Calculated properties

r²SCAN run on Ti5Si3 (P63/mcm), Sb on Si's site finished: local magnetic moment on Sb = 0 μB, relaxation volume = 9.2 Å^3, closest Sb-Ti contact = 2.66 Å, closest Sb-Si contact = 3.06 Å